According to one-shot HSE06 on r2SCAN+rVV10 orbitals and geometries, a free-standing (110) film of 8 cation layers cut from polar orthorhombic (Pca21) Hf0.5Zr0.5O2 (polar axis c, Hf and Zr in alternate planes, with 1 × (O replaced by 2 F) on each face per 37 Å² cell) (remark: not checked against measurements; the k-mesh can miss a band edge) has an electron affinity (from the bulk band edge, mean of both faces) of 3.24 eV.